Computed values

| crystal | space group | case | functional | remark | result | observed |
|---|---|---|---|---|---|---|
| Sn₂MgO₃ | P2₁/m, #11 | - | r²SCAN+rVV10 | - | density 4.939 g/cc; mean nearest-neighbor separation 2.077 Å; unit cell dimension a 6.026 Å; cell length b 3.922 Å; lattice constant c 8.876 Å; cell angle beta (conventional cell) 96.82 degrees | - |
| Sc3C2 | P-3m1 | - | WC | - | near-Fermi-level density of states (DOS, window half-width ≈ 0.2 eV) 0.455 states/eV per atom | - |
| Zr3Ta4C7 | R3m | -4.5% biaxial strain in the (0001) plane, other dimensions held | vdW-DF-cx | - | near-Fermi-level density of states (DOS, window half-width ≈ 0.4 eV) 0.258 states/eV per atom | - |
| Au₄CuSn₄ | I4̄2m, #121 | - | MACE-MPA-0 (machine-learned potential) | - | volume 23 Å³/atom | - |
| C₃H₃IN₂O₃ | P2₁/m, #11 | - | r²SCAN+D3(BJ) | - | volume 13 Å³/atom | - |
| ZrTi₂Se₆ | C2/m, #12 | - | r²SCAN+D3(BJ) | - | minimum first-shell distance around Se 2.530 Å; longest Se bond length in the first coordination shell 2.674 Å | - |
| HfTi₃CrC₅ | R3m, #160 | ε_biax = -1.5% in the (0001) plane | PET-OMat-S (machine-learned potential) | - | volume 10 Å³/atom | - |
| AlBN₂ | P3m1, #156 | - | GW (G0W0 from LDA) | - | computed E_gap 5.8 eV | - |
| ZrSi6C3Ge4 | Cm | - | DFT (PBEsol) | - | Zr-site bond length averaged over the 3 nearest neighbours 2.735 Å | - |
| V₄Cu₅O₁₂ | C2/c, #15 | - | DFT (PBEsol) | - | near-Fermi-level density of states (DOS, window half-width ≈ 0.4 eV) 0.533 states/eV per atom; near-EF spin polarization 39.49 %; highest spin moment of any atom 0.453 μ_B | - |
| C₅H₁₁NO₂ | P2₁/c, #14 | pressure: 2 GPa | DD-PBE0 | - | computed E_gap 9.7 eV | - |
| N | Immm, #71 | pressure: 4.5 GPa | r²SCAN+D3(BJ) | - | photon energy at which the absorption coefficient reaches 10 μm⁻¹ 7.540 eV; R at 589 nm 5.106 %; index of refraction at 589 nm 1.584; optical extinction coefficient at a wavelength of 589 nm 0.000; index of refraction at 193 nm 1.824; optical extinction coefficient at a wavelength of 193 nm 0.000 | N2 (solid) at ambient pressure: refractive index 1.22 (at 488 nm, 60 K) |
| CBrN | P4/nmm, #129 | - | HSE06+D3 | - | unit cell dimension a 5.099 Å; lattice constant c 5.759 Å; density 2.349 g/cc; mean nearest-neighbor separation 1.363 Å | CBrN (Pmmn): density 2.015 g/cm³ (293 K) |
| MnFe2Co2 | Fmm2 | +3.38% shear strain between [010] and [001] | DFT (PBEsol) | - | near-Fermi-level density of states (DOS, window half-width ≈ 0.2 eV) 1.259 states/eV per atom; near-EF spin polarization -5.59 %; highest spin moment of any atom 2.573 μ_B; total energy per atom referenced to zero strain 2.007 meV atom⁻¹; tangential stress 1.711 GPa | - |
| CdGeN₂ | R3̄m, #166 | - | RPA@r²SCAN | - | formation enthalpy 0.7 eV/atom | - |
| ordered Hf₀.₅Zr₁.₅MoSi₂ | Amm2, #38 | (001) in-plane biaxial strain of +2%, no out-of-plane cell relaxation | hybrid DFT (HSE06) | - | computed E_gap 0.0 eV | - |
| InSb₄S₇ | P3̄m1, #164 | - | MS2 | doubtful: it includes the strain energy of another functional's geometry | formation enthalpy -0.2 eV/atom | - |
| C₆H₆Cl₂N₂O | P1̄, #2 | - | rVV10 | doubtful | electron effective mass m* 5.22 m_0 | - |
| MnN₂Se₂ | C2/m, #12 | spin spiral with a rotation angle of 120° | hybrid DFT (HSE06) | - | magnetic moment per atom 0.0 μ_B/atom | - |
| ordered SrAuIn₀.₅Ga₂.₅ | C2, #5 | keeping the Sr₂Zn₂InGa₅ lattice | DFT (r2SCAN) | - | near-Fermi-level density of states (DOS, window half-width ≈ 0.2 eV) 0.357 states/eV per atom | - |
| MoCo₃ | P6̄m2, #187 | - | WC | - | magnetic moment per atom 0.9 μ_B/atom | - |
| Sc₅PdAl₄ | P4/mmm, #123 | - | DFT (r2SCAN) | without LO-TO splitting | maximum zone-center phonon frequency (no LO-TO splitting) 293 cm⁻¹ | - |
| C₁₆H₂₈N₂S₂Zn | C2, #5 | - | BEEF-vdW | - | formation enthalpy -0.1 eV/atom | - |
| HfTa₂Te₆ | C2/m, #12 | pressure: 1 GPa | rev-vdW-DF2 | - | volume 27 Å³/atom | - |